{"compound": "Cs3KRb2O6", "space_group": "Imm2", "system": "+1.2% isotropic strain within the (001) plane", "method": "hybrid DFT (HSE06)", "calculated band-gap energy [eV]": 3.11}
{"compound": "NaAg3VTe4", "space_group": "P-43m", "method": "sX-LDA", "magnetic moment [μB per atom]": 0.11}